When Pt in Im-3m is calculated with r2SCAN meta-GGA, the enthalpy of formation is 0.10 eV atom⁻¹.
We ran r2SCAN meta-GGA on Ba5Al5Ge in P-6m2 and found that its wavelength at the reflectance minimum is 510 nm and its reflectivity at the bottom of the spectral dip is 46 %.
When InScTeO6 in P-31c is calculated with r2SCAN meta-GGA, the band gap Eg neglecting spin-orbit coupling (r2SCAN) is 2.65 eV.
We ran r²SCAN+U on K5UBr8 in I-4 and found that its mean atoms-in-molecules (AIM) basin volume for K is 21.8 Å³, its mean atoms-in-molecules (AIM) basin volume for U is 22.9 Å³ and its mean atoms-in-molecules (AIM) basin volume for Br is 40.4 Å³.
When K5ScO4 in Pmmn is calculated with r2SCAN meta-GGA, the enthalpy of formation is -1.93 eV atom⁻¹.
We ran r2SCAN meta-GGA on ordered Sr0.75Ca0.25Mg in P4/mmm and found that its enthalpy of formation is -0.05 eV atom⁻¹.
When NiMnGe in P-62m is calculated with r2SCAN meta-GGA, the average interband ε₂ between 800 and 2500 nm is 30.
When ErSmLi2Se4 in P2/m is calculated with r2SCAN meta-GGA, the electron effective mass along the b axis is 0.43 m_0, the electron effective mass in a direction tilted 4 degrees from the c axis is 0.44 m_0 and the CB effective mass me* at 4° from the a* direction is 0.58 m_0.
We ran r2SCAN meta-GGA on AlCuNd in P-62m and found that its enthalpy of formation is -0.41 eV atom⁻¹.
We ran r²SCAN+U on NpScRa2O6 in Fm-3m and found that its net spin moment is 0.00 μ_B/atom.
When FrHPo in Amm2 is calculated with r²SCAN+rVV10, the ρλ product along the least favorable axis is 370 ×10⁻¹⁶ Ω m².
When C18H18Br2O10 in P-1 is calculated with r²SCAN+rVV10, the electron effective mass m* is 9.70 m_0.
We ran r²SCAN+U on Cu2NpIrO8 in Cmmm and found that its maximum sphere-projected spin moment is 1.00 Bohr magnetons.
We ran r²SCAN+rVV10 on Cd2GeSe4 in I-4 and found that its mh* (ab plane) is 0.69 m_0 and its hole effective mass along c is 0.79 m_0.
We ran r2SCAN meta-GGA on Eu3Ba3NaSi6O20 in Ama2 and found that its electron effective mass along [001] is 42 m_0.
When Ta2O14S3 in Pna21 is calculated with r2SCAN meta-GGA, the mean atoms-in-molecules (AIM) basin volume for Ta is 9.9 Å³, the mean atoms-in-molecules (AIM) basin volume for S is 3.4 Å³ and the mean atoms-in-molecules (AIM) basin volume for O is 15.9 Å³.
When VTiInBr6 in C2 is calculated with r²SCAN+U+rVV10, the site-resolved magnetic moment (Ti) is 0.93 Bohr magnetons and the site-resolved magnetic moment (V) is 2.57 Bohr magnetons.
When VInCuO5 in P21/c is calculated with r²SCAN+U, the number of 3d electrons per copper atom in filled states is 9.2, the mean energy of the filled copper 3d states measured from the valence band edge is -3.17 eV, the number of 5s electrons per indium atom in filled states is 0.5, the mean energy of the filled indium 5s states measured from the valence band edge is -5.21 eV, the number of 5p electrons per indium atom in filled states is 0.7 and the mean energy of the filled indium 5p states measured from the valence band edge is -3.77 eV.
When (NO)(IF5)(NO3) in P-1 is calculated with r²SCAN+rVV10, the N–O nearest-neighbor distance is 1.09 Å and the I–F nearest-neighbor distance is 1.84 Å.
We ran r2SCAN meta-GGA on La2Ag4Ga3Sn in P-4m2 and found that its ρλ product along the least favorable axis is 18.6 ×10⁻¹⁶ Ω m².
When SnAu6Sr2 in Fm-3m is calculated with r2SCAN meta-GGA, the N(EF) including spin-orbit coupling is 0.40 per eV per atom.
When ordered NiGe0.5Si0.5 in Pmn21 is calculated with r2SCAN meta-GGA, the 3d-projected local density of states at the Fermi level per eV per nickel atom is 0.27, the 4s-projected local density of states at the Fermi level per eV per germanium atom is 0.054, the 4p-projected local density of states at the Fermi level per eV per germanium atom is 0.20 and the 3p-projected local density of states at the Fermi level per eV per silicon atom is 0.17.
We ran r²SCAN+U on double perovskite MoErSr2O6 and found that its K/μ is 2.07, its longitudinal sound velocity vL is 6.17 km/s, its transverse wave speed cT is 3.34 km/s, its average acoustic velocity is 3.73 km/s, its Debye temperature θD is 463 K and its glass limit of κ_lat is 1.2 W m-1 K-1.
We ran HSE06 hybrid DFT on WTl2NaF6 in C2/m and found that its theoretical Eg (direct) is 1.90 eV.